DFT results

| Formula | Space group | Method | Density of states within about 0.4 eV of the Fermi level [states/eV per atom] |
|---|---|---|---|
| Au4CuSn3 | P-6m2 | TASK | 0.358 |
| δ-Pd2Al3 | P-3m1 | optPBE-vdW | 0.246 |